{"formula": "Ag3PtCu2Al2", "sg": "Fmmm", "xc": "r²SCAN", "remark": "doubtful: the cell and its end members may not have kept one structure", "Pt2CuAl–Ag2CuAl mixing energy (P4/mmm endmembers as reference) [meV/atom]": 12.13}
{"formula": "AgPtCuAl", "sg": "Pmmm", "xc": "r2SCAN+SOC", "remark": "doubtful: the cell and its end members may not have kept one structure", "Pt2CuAl–Ag2CuAl mixing energy (P4/mmm endmembers as reference) [meV/atom]": 12.27}
{"formula": "AgPt3Cu2Al2", "sg": "Fmmm", "xc": "r2SCAN+SOC", "remark": "doubtful: the cell and its end members may not have kept one structure", "Pt2CuAl–Ag2CuAl mixing energy (P4/mmm endmembers as reference) [meV/atom]": -0.754}